Computed values

monoclinic intermetallic PdAl3 (P21/m) / r2SCAN / EPC constant λ: 0.391 / mean free path of electrons at 300 K: 10.74 nm
orthorhombic intermetallic TaVMo2 (Cmmm) / r2SCAN / EPC constant λ: 0.422 / mean free path of electrons at 300 K: 8.976 nm
orthorhombic lanthanum gold germanide (La2AuGe) (Amm2), with the lattice vectors of La2RhGe / r2SCAN / EPC constant λ: 0.655 / mean free path of electrons at 300 K: 3.447 nm
orthorhombic PtSbSe (Pmn21) / r2SCAN / EPC constant λ: 0.531 / mean free path of electrons at 300 K: 5.451 nm
bcc Mo, biaxial ε∥ = +1.6%, (110) plane / r2SCAN / EPC constant λ: 0.435 / mean free path of electrons at 300 K: 12.54 nm [lab value: unstrained Mo (bcc, Im-3m): electron–phonon coupling constant 0.41]
V2AlC MAX phase (P63/mmc), -1% biaxial strain in the (10-10) plane / PBEsol / EPC constant λ: 0.255 / mean free path of electrons at 300 K: 8.528 nm
orthorhombic intermetallic TiAl (Pmma) / PBEsol / EPC constant λ: 0.368 / mean free path of electrons at 300 K: 4.228 nm
Ba2As (Fm-3m) / PBEsol (remark: doubtful: two programs disagree under PBEsol) / EPC constant λ: 0.390
monoclinic intermetallic LaCoAl (C2/m) / PBEsol / EPC constant λ: 0.394 / mean free path of electrons at 300 K: 3.817 nm
monoclinic intermetallic Ti3CuAl2 (P2/m) / r2SCAN / EPC constant λ: 0.477 / mean free path of electrons at 300 K: 3.213 nm
orthorhombic barium palladium phosphide (Ba2Pd3P) (Pmm2) / r2SCAN / EPC constant λ: 0.694 / mean free path of electrons at 300 K: 3.015 nm
Ta2V4CN2 (C2), on the lattice of Ta2Nb4CN2 / PBEsol / EPC constant λ: 0.490 / mean free path of electrons at 300 K: 2.627 nm
cubic intermetallic Pt7Cu (Fm-3m) / r2SCAN / EPC constant λ: 0.480 / mean free path of electrons at 300 K: 6.367 nm
orthorhombic zirconium vanadium boride (ZrV3B4) (Pmm2) / r2SCAN / EPC constant λ: 0.260 / mean free path of electrons at 300 K: 8.277 nm
orthorhombic ordered Ta0.5Nb0.5W2 (Cmm2) / r2SCAN / EPC constant λ: 0.325 / mean free path of electrons at 300 K: 13.80 nm
cubic barium titanium tantalum oxide (Ba2TiTaO6) (Fm-3m) / r2SCAN / EPC constant λ: 0.170 / mean free path of electrons at 300 K: 13.20 nm
cubic intermetallic Zr6AuGa (Pm-3) / r2SCAN / EPC constant λ: 0.560 / mean free path of electrons at 300 K: 4.153 nm
cubic intermetallic PdIn (P213) / r2SCAN / EPC constant λ: 0.297 / mean free path of electrons at 300 K: 12.36 nm
monoclinic intermetallic CoPtAl5 (Cm), with the lattice vectors of CoNiAl5 / PBEsol / EPC constant λ: 0.280 / mean free path of electrons at 300 K: 11.38 nm
LaYAl2 (Amm2) / r2SCAN / EPC constant λ: 0.391 / mean free path of electrons at 300 K: 3.507 nm
orthorhombic Ta2Mo2CN (Imm2) / r2SCAN / EPC constant λ: 0.539 / mean free path of electrons at 300 K: 4.437 nm
orthorhombic scandium aluminum oxide (Sc3AlO) (Cmmm) / r2SCAN / EPC constant λ: 0.267 / mean free path of electrons at 300 K: 5.664 nm
MoZrTa2Si2 (Fmm2) / r2SCAN / EPC constant λ: 0.357 / mean free path of electrons at 300 K: 4.383 nm
orthorhombic tantalum zirconium vanadium nitride (TaZrV2N4) (Pmm2) / r2SCAN / EPC constant λ: 0.381 / mean free path of electrons at 300 K: 3.347 nm